First-principles data

According to HSE06 on r2SCAN geometries, a Zn atom (bonded to 4 O; 3.67 Å from the defect) at an O vacancy (charge 0; the missing O was bonded to 1 In, 2 Ga and 1 Zn; nearest metals Ga at 1.6 Å, In at 2.1 Å, Ga at 2.2 Å, Zn at 2.5 Å and Ga at 2.9 Å) in low-density amorphous structure of InGaZnO₄ at 4.75 grams per cubic centimetre (remark: such values missed their lab check; a learned potential made the glass) has a quadrupole coupling C_Q of ⁶⁷Zn of 16.3 MHz.
At the r2SCAN+rVV10 level, hydroxylated wurtzite ZnO(0001) (5.6 bridging OH per nm²) with adsorbed CH₄ (non-dissociative adsorption, θ = 0.92 nm⁻²) (remark: the slab has an unscreened polarization field) shows a shortest nonbonded distance from adsorbate C to surface Zn of 3.28 Å and a largest change in C-H bond length on adsorption of 0.003 Å.